DFT results

According to LAK on r2SCAN geometries, an O atom (bonded to 1 Ga and 3 Zn; 2.82 Å from the defect) at an O vacancy holding one H (charge -1; as H on metal; the missing O was bonded to 2 In and 2 Zn; nearest metals Zn at 2.1 Å, In at 2.2 Å, In at 2.3 Å, Zn at 2.3 Å and Ga at 3.4 Å) in InGaZnO₄ (amorphous, low density, 5.24 g/cm³) (remark: such values missed their lab check; a learned potential made the glass; it may ionize in a larger cell; metals trap two of the electrons, and in HSE06 such forms are almost never as stable as charge +1) has a quadrupole coupling C_Q of ¹⁷O of -2.84 MHz.